1. Al(CH3CH(CH2)CH3)2I adsorbed on Al/Cu-terminated θ-CuAl2(101): rev-vdW-DF2 (remark: this method missed its lab check; some starts fell apart, so it may be short-lived) Ead (negative = bound) -1.48 eV, E_f (vs. Al(s), CH₄(g), HI(g), H₂(g)) 2.62 eV
2. Mo(CH₂CHCHCH₂)₃ adsorbed on the Mo(110) surface precovered with 9.1 × 10^14 NH/cm², 1.75 nm² cell: RPBE//rev-vdW-DF2 (remark: the same calculation in rev-vdW-DF2 missed its lab check on clean surfaces; an adsorbed state may be short-lived; the layer has a lower arrangement that the search missed) Ead (negative = bound) 0.66 eV
3. CH₃ on the (0001) surface of ruthenium precovered with 5.9 chlorine atoms per nm², 1.02 nm² cell: rev-vdW-DF2 (remark: this method missed its lab check on clean surfaces) Ead (negative = bound) -2.10 eV, adsorption energy relative to that on the clean surface (positive = destabilized) 0.39 eV
4. adsorbed SiH₄ on Si-terminated Mo₃Si(110) carrying 7.4 pre-adsorbed Br per nm², 1.35 nm² cell: r2SCAN+rVV10//rev-vdW-DF2 (remark: the same calculation in rev-vdW-DF2 missed its lab check on clean surfaces) Ead (negative = bound) -0.19 eV
5. SiHMe3 adsorbed on amorphous Al2O3 with 7.2 F per nm², coverage 0.90 per nm², intact: ωB97M-V//r2SCAN+rVV10 (remark: not checked against measurements; one small patch, and a learned potential made the glass; the surface is metastable, as it has a lower form) energy of adsorption, negative when adsorption is favorable -0.89 eV
6. Si₂H₆ adsorbed on Si-terminated PtSi(011) (b < a < c) precovered with 5.1 F nm⁻², 1.58 nm² cell: optB88-vdW//rev-vdW-DF2 (remark: the same calculation in rev-vdW-DF2 missed its lab check on clean surfaces; it may split as it lands) Ead (negative = bound) -0.50 eV, adsorption energy relative to that on the clean surface (positive = destabilized) -0.06 eV
7. N2O adsorbed on hydroxylated monoclinic HfO2(001), with 7.6 bridging OH per nm², coverage 0.95 per nm², intact: HSE06-D3//r2SCAN+rVV10 (remark: not checked against measurements) energy of adsorption, negative when adsorption is favorable -0.34 eV
8. MoO₂Cl₂ on the bare Ge(111) (2×2) adatom–rest-atom surface, coverage 0.60 per nm², intact: ωB97M-V//r2SCAN+rVV10 (remark: the same calculation in r2SCAN+rVV10 missed its lab check; partly dissociated, with a bond stretched by over 18%; a bond of the surface opens) energy of adsorption, negative when adsorption is favorable -2.35 eV